Calculated properties

Ru<sub>4</sub>IrPdGe<sub>2</sub> [P-4m2] by r²SCAN (remark: doubtful: it includes the strain energy of another functional's geometry) => energy of formation 0.0 eV/atom